Simulation summary

With r²SCAN+rVV10, we obtain for C7H5N5O3 (Pnma) an energy offset between the first and second valence bands of 0.00 eV.